DFT results

r²SCAN with spin–orbit coupling run on farringtonite Mg3P2O8, negative charge carriers (e⁻) finished: thermoelectric power at room temperature and a carrier density of 1e+18 cm⁻³ = -406 uV/K, thermoelectric power at room temperature and a carrier density of 1e+19 cm⁻³ = -215 uV/K, thermoelectric power at room temperature and a carrier density of 1e+20 cm⁻³ = -69 uV/K
HSE06 with spin–orbit coupling run on rhombohedral AlSc3O6 (space group R-3, rhombohedral), negative charge carriers (e⁻) finished: thermoelectric power at room temperature and a carrier density of 1e+18 cm⁻³ = -649 uV/K, thermoelectric power at room temperature and a carrier density of 1e+19 cm⁻³ = -451 uV/K, thermoelectric power at room temperature and a carrier density of 1e+20 cm⁻³ = -261 uV/K, thermoelectric power at room temperature and a carrier density of 1e+21 cm⁻³ = -121 uV/K
r²SCAN with spin–orbit coupling run on MgZn2Se3 (space group Cc), electrons finished: thermoelectric power at room temperature and a carrier density of 1e+18 cm⁻³ = -262 uV/K, thermoelectric power at room temperature and a carrier density of 1e+19 cm⁻³ = -99 uV/K, thermoelectric power at room temperature and a carrier density of 1e+20 cm⁻³ = -26 uV/K
HSE06 with spin–orbit coupling run on rutile TiO2 (space group P42/mnm), electrons finished: thermoelectric power at room temperature and a carrier density of 1e+18 cm⁻³ = -710 uV/K, thermoelectric power at room temperature and a carrier density of 1e+19 cm⁻³ = -512 uV/K, thermoelectric power at room temperature and a carrier density of 1e+20 cm⁻³ = -319 uV/K, thermoelectric power at room temperature and a carrier density of 1e+21 cm⁻³ = -147 uV/K
r²SCAN with spin–orbit coupling run on trigonal ordered CdTe0.8Se0.2 (space group P3m1, trigonal), free holes (remark: The undoped crystal's own electrons and holes change the coefficient by 10 μV/K or more up to 10¹⁹ per cm³ at 900 K, and the second set's often at heavier doping and lower temperature too. Those values hang on the gap, and on giving electrons and holes the same relaxation time. r2SCAN usually makes a gap too narrow. HSE06 gives these bands a gap of 0.89 eV) finished: thermoelectric power at room temperature and a carrier density of 1e+18 cm⁻³ = 327 uV/K, thermoelectric power at room temperature and a carrier density of 1e+19 cm⁻³ = 146 uV/K, thermoelectric power at room temperature and a carrier density of 1e+20 cm⁻³ = 73 uV/K, thermoelectric power at room temperature and a carrier density of 1e+21 cm⁻³ = 30 uV/K
r²SCAN with spin–orbit coupling run on diamond (C), negative charge carriers (e⁻) finished: thermoelectric power at room temperature and a carrier density of 1e+18 cm⁻³ = -556 uV/K, thermoelectric power at room temperature and a carrier density of 1e+19 cm⁻³ = -359 uV/K, thermoelectric power at room temperature and a carrier density of 1e+20 cm⁻³ = -173 uV/K, thermoelectric power at room temperature and a carrier density of 1e+21 cm⁻³ = -49 uV/K
HSE06 with spin–orbit coupling run on orthorhombic PdBa2O3 (space group Immm, orthorhombic), negative charge carriers (e⁻) finished: thermoelectric power at room temperature and a carrier density of 1e+18 cm⁻³ = -522 uV/K, thermoelectric power at room temperature and a carrier density of 1e+19 cm⁻³ = -327 uV/K, thermoelectric power at room temperature and a carrier density of 1e+20 cm⁻³ = -151 uV/K, thermoelectric power at room temperature and a carrier density of 1e+21 cm⁻³ = -45 uV/K
r²SCAN with spin–orbit coupling run on monoclinic WCa3O6 (space group C2/m, monoclinic), negative charge carriers (e⁻) finished: thermoelectric power at room temperature and a carrier density of 1e+18 cm⁻³ = -626 uV/K, thermoelectric power at room temperature and a carrier density of 1e+19 cm⁻³ = -428 uV/K, thermoelectric power at room temperature and a carrier density of 1e+20 cm⁻³ = -237 uV/K, thermoelectric power at room temperature and a carrier density of 1e+21 cm⁻³ = -78 uV/K
HSE06 with spin–orbit coupling run on triclinic Pb2Se5 (space group P1, triclinic), free holes finished: thermoelectric power at room temperature and a carrier density of 1e+18 cm⁻³ = 434 uV/K, thermoelectric power at room temperature and a carrier density of 1e+19 cm⁻³ = 242 uV/K, thermoelectric power at room temperature and a carrier density of 1e+20 cm⁻³ = 101 uV/K, thermoelectric power at room temperature and a carrier density of 1e+21 cm⁻³ = 58 uV/K
HSE06 with spin–orbit coupling run on BaGa4O7 (space group Pmn21), holes finished: thermoelectric power at room temperature and a carrier density of 1e+18 cm⁻³ = 678 uV/K, thermoelectric power at room temperature and a carrier density of 1e+19 cm⁻³ = 480 uV/K, thermoelectric power at room temperature and a carrier density of 1e+20 cm⁻³ = 286 uV/K, thermoelectric power at room temperature and a carrier density of 1e+21 cm⁻³ = 111 uV/K
r²SCAN with spin–orbit coupling run on tetragonal ordered PbZr0.25Ti0.75O3 (space group I4mm, tetragonal), free holes finished: thermoelectric power at room temperature and a carrier density of 1e+18 cm⁻³ = 498 uV/K, thermoelectric power at room temperature and a carrier density of 1e+19 cm⁻³ = 302 uV/K, thermoelectric power at room temperature and a carrier density of 1e+20 cm⁻³ = 124 uV/K, thermoelectric power at room temperature and a carrier density of 1e+21 cm⁻³ = 31 uV/K
DFT-HSE06 run on orthorhombic ScHoO3 (space group Pnma, orthorhombic), negative charge carriers (e⁻) finished: thermoelectric power at room temperature and a carrier density of 1e+18 cm⁻³ = -750 uV/K, thermoelectric power at room temperature and a carrier density of 1e+19 cm⁻³ = -551 uV/K, thermoelectric power at room temperature and a carrier density of 1e+20 cm⁻³ = -355 uV/K, thermoelectric power at room temperature and a carrier density of 1e+21 cm⁻³ = -171 uV/K
r²SCAN with spin–orbit coupling run on Ba2CaP2 (space group P21/c), holes finished: thermoelectric power at room temperature and a carrier density of 1e+18 cm⁻³ = 676 uV/K, thermoelectric power at room temperature and a carrier density of 1e+19 cm⁻³ = 478 uV/K, thermoelectric power at room temperature and a carrier density of 1e+20 cm⁻³ = 281 uV/K, thermoelectric power at room temperature and a carrier density of 1e+21 cm⁻³ = 97 uV/K
r²SCAN with spin–orbit coupling run on cubic SrF2, negative charge carriers (e⁻) finished: thermoelectric power at room temperature and a carrier density of 1e+18 cm⁻³ = -412 uV/K, thermoelectric power at room temperature and a carrier density of 1e+19 cm⁻³ = -220 uV/K, thermoelectric power at room temperature and a carrier density of 1e+20 cm⁻³ = -72 uV/K
r²SCAN with spin–orbit coupling run on LuAlO3 (space group Pnma), holes (remark: The holes are so heavy that they may hop rather than move in bands, which the calculation assumes) finished: thermoelectric power at room temperature and a carrier density of 1e+18 cm⁻³ = 764 uV/K, thermoelectric power at room temperature and a carrier density of 1e+19 cm⁻³ = 566 uV/K, thermoelectric power at room temperature and a carrier density of 1e+20 cm⁻³ = 372 uV/K, thermoelectric power at room temperature and a carrier density of 1e+21 cm⁻³ = 196 uV/K
r²SCAN with spin–orbit coupling run on ScTaCo2Sb2 (space group Pmn21), holes (remark: The undoped crystal's own electrons and holes change the coefficient by 10 μV/K or more up to 10¹⁹ per cm³ at 900 K, and the second set's often at heavier doping and lower temperature too. Those values hang on the gap, and on giving electrons and holes the same relaxation time. HSE06 gives these bands a gap of 1.21 eV) finished: thermoelectric power at room temperature and a carrier density of 1e+18 cm⁻³ = 556 uV/K, thermoelectric power at room temperature and a carrier density of 1e+19 cm⁻³ = 358 uV/K, thermoelectric power at room temperature and a carrier density of 1e+20 cm⁻³ = 164 uV/K, thermoelectric power at room temperature and a carrier density of 1e+21 cm⁻³ = 61 uV/K
HSE06 with spin–orbit coupling run on orthorhombic SnInAuSe3 (space group Cmcm, orthorhombic), free holes finished: thermoelectric power at room temperature and a carrier density of 1e+18 cm⁻³ = 421 uV/K, thermoelectric power at room temperature and a carrier density of 1e+19 cm⁻³ = 228 uV/K, thermoelectric power at room temperature and a carrier density of 1e+20 cm⁻³ = 87 uV/K, thermoelectric power at room temperature and a carrier density of 1e+21 cm⁻³ = 18 uV/K
r²SCAN with spin–orbit coupling run on BaMoON2 (space group C2221), holes (remark: The undoped crystal's own electrons and holes change the coefficient by 10 μV/K or more up to 10¹⁸ per cm³ at 900 K, and the second set's often at heavier doping and lower temperature too. Those values hang on the gap, and on giving electrons and holes the same relaxation time. r2SCAN usually makes a gap too narrow. HSE06 gives these bands a gap of 1.85 eV) finished: thermoelectric power at room temperature and a carrier density of 1e+18 cm⁻³ = 579 uV/K, thermoelectric power at room temperature and a carrier density of 1e+19 cm⁻³ = 385 uV/K, thermoelectric power at room temperature and a carrier density of 1e+20 cm⁻³ = 220 uV/K, thermoelectric power at room temperature and a carrier density of 1e+21 cm⁻³ = 131 uV/K
HSE06 with spin–orbit coupling run on orthorhombic SnAl2O4 (space group Ama2, orthorhombic), negative charge carriers (e⁻) finished: thermoelectric power at room temperature and a carrier density of 1e+18 cm⁻³ = -527 uV/K, thermoelectric power at room temperature and a carrier density of 1e+19 cm⁻³ = -336 uV/K, thermoelectric power at room temperature and a carrier density of 1e+20 cm⁻³ = -179 uV/K, thermoelectric power at room temperature and a carrier density of 1e+21 cm⁻³ = -60 uV/K
HSE06 with spin–orbit coupling run on monoclinic SrF4 (space group C2/m, monoclinic), free holes finished: thermoelectric power at room temperature and a carrier density of 1e+18 cm⁻³ = 741 uV/K, thermoelectric power at room temperature and a carrier density of 1e+19 cm⁻³ = 543 uV/K, thermoelectric power at room temperature and a carrier density of 1e+20 cm⁻³ = 349 uV/K, thermoelectric power at room temperature and a carrier density of 1e+21 cm⁻³ = 181 uV/K
HSE06 with spin–orbit coupling run on cubic Zn4P6N12Se (space group I-43m, cubic), free holes finished: thermoelectric power at room temperature and a carrier density of 1e+18 cm⁻³ = 783 uV/K, thermoelectric power at room temperature and a carrier density of 1e+19 cm⁻³ = 584 uV/K, thermoelectric power at room temperature and a carrier density of 1e+20 cm⁻³ = 387 uV/K, thermoelectric power at room temperature and a carrier density of 1e+21 cm⁻³ = 194 uV/K
r²SCAN with spin–orbit coupling run on rhombohedral RhF3 (space group R-3c, rhombohedral), negative charge carriers (e⁻) (remark: The undoped crystal's own electrons and holes change the coefficient by 10 μV/K or more up to 10¹⁸ per cm³ at 900 K, and the second set's often at heavier doping and lower temperature too. Those values hang on the gap, and on giving electrons and holes the same relaxation time. r2SCAN usually makes a gap too narrow. HSE06 gives these bands a gap of 3.12 eV) finished: thermoelectric power at room temperature and a carrier density of 1e+18 cm⁻³ = -784 uV/K, thermoelectric power at room temperature and a carrier density of 1e+19 cm⁻³ = -585 uV/K, thermoelectric power at room temperature and a carrier density of 1e+20 cm⁻³ = -388 uV/K, thermoelectric power at room temperature and a carrier density of 1e+21 cm⁻³ = -199 uV/K
r²SCAN with spin–orbit coupling run on orthorhombic RhNa3H6 (space group Pnma, orthorhombic), free holes (remark: The holes are so heavy that they may hop rather than move in bands, which the calculation assumes) finished: thermoelectric power at room temperature and a carrier density of 1e+18 cm⁻³ = 820 uV/K, thermoelectric power at room temperature and a carrier density of 1e+19 cm⁻³ = 622 uV/K, thermoelectric power at room temperature and a carrier density of 1e+20 cm⁻³ = 423 uV/K, thermoelectric power at room temperature and a carrier density of 1e+21 cm⁻³ = 221 uV/K
HSE06 with spin–orbit coupling run on monoclinic Mg6Se5S (space group C2/m, monoclinic), negative charge carriers (e⁻) finished: thermoelectric power at room temperature and a carrier density of 1e+18 cm⁻³ = -435 uV/K, thermoelectric power at room temperature and a carrier density of 1e+19 cm⁻³ = -242 uV/K, thermoelectric power at room temperature and a carrier density of 1e+20 cm⁻³ = -85 uV/K